According to DFT-r2SCAN, a Ga atom (bonded to 4 O at 1.84 to 1.90 Å) in underdense amorphous InGaZnO4 of density 4.75 g/cm³ (pristine structure from quench run 5) (remark: such values missed their lab check; a learned potential made the glass) has a ⁷¹Ga quadrupole coupling constant (C_Q) of 22.7 MHz and a quadrupolar asymmetry of 0.52.
At the rev-vdW-DF2//r2SCAN+rVV10 level, the reaction [C2H3O2]* + HfCp2Me2 → Me* + [C2H3O2]Hf(C5H5)2Me (HfCp2Me2 = bis(cyclopentadienyl)dimethylhafnium) at a full inhibitor layer of acetic acid (bound by AcOH + OH* → C2H3O2* + H2O; 3.4 per nm²) on amorphous SiO2 film surface with an areal OH density of 4.1/nm² (1.45 nm² periodic slab model) (remark: not checked against measurements; one patch of a glass that a learned potential made; the separated products may be too high; the slab has a lower form) shows an overall reaction energy, separated reactants to separated products of -0.94 eV.